At the DFT-r2SCAN level, NiOs [P4/mmm] shows a theoretical energy band gap of 0.00 eV.

At the r2SCAN+rVV10 level, tetragonal Ti2Ga2Al [#83] shows an incompressibility of 123 GPa.

According to HSE06 with spin-orbit coupling where it matters, over all directions, orthorhombic CaB2C6 [#42] has an electron effective mass of 0.27 mₑ.

According to DFT-r2SCAN, triclinic OsZn8Ge7As12P4 [#1] has a G-modulus of 45 GPa and an elastic modulus of 113 GPa.

At the DFT-HSE06 level, trigonal SrRhTeO6 [#149] shows a theoretical energy band gap of 1.80 eV.

According to DFT-r2SCAN, tetragonal LaMg2Si2 [#123] has a formation energy of the most stable exchange antisite pair of 2.37 eV.

According to DFT-r2SCAN, Mn2NbS6 [C2/m] (remark: the magnetic order is undecided) has a magnetic moment of 0.58 Bohr magnetons per atom.

At the r2SCAN+rVV10 level, trigonal Y2ScN3 [#164] shows a theoretical energy band gap of 0.42 eV.